1. CF3CHO(a) → CF3CO(a) + H(a) on the Ir(111) surface with a preadsorbed iodine density of 2.9 atoms/nm², surface cell area 1.03 nm²: RPBE//rev-vdW-DF2 (remark: only an estimate, as no saddle converged) forward activation barrier from the adsorbed reactant 0.15 eV, E_a,rev (from separately adsorbed products) 0.57 eV